DFT results

Ge2Si3C2 in Cm, V_Ge× center (site 3 of 4), 42-atom supercell, elemental reference states by AM05 (remark: doubtful: it includes the strain energy of another functional's geometry) → E_f 4.1 eV